First-principles data

rev-vdW-DF2 predicts that the band of the Si-O stretch of OH bonded to Si (one mode per cell) at the reacting site after the step O-SiMe3* + InMe3 → O-InMe2* + SiMe4 (earlier: SiMe3(NMe2) binds at O-H and loses NMe2 as HNMe2) on hydroxylated α-cristobalite SiO₂(101) (single silanols, 4.9 OH/nm²) (1.6 nm² cell) (remark: the product may have lower forms) has an average length of the bonds undergoing the stretching vibration of 1.641 Å.